[PBEsol] TiMoN2 (P-3m1, #164), (10-10) facet, 7.4 Å thin film: surface energy = 2.30 J/m²
[PBE] PdTe2 (P-3m1, #164), (10-10) facet, 10.6 Å thin film: surface energy = 0.34 J/m²
[PBEsol] B2 ScRh (Pm-3m, #221), (110) facet, 13.5 Å thin film (remark: doubtful): surface energy = 1.77 J/m²
[r2SCAN] Zr3TiN2 (Amm2, #38), (010) facet, 11.5 Å thin film (remark: doubtful: it includes the strain energy of another functional's geometry): surface energy = 2.32 J/m²